famatinite-type Cu3SbSe4 by DFT-r2SCAN → unit-cell parameter a 5.663 Å, c-axis length 11.29 Å [measured: a = 5.654, c = 11.256 Å (298 K)]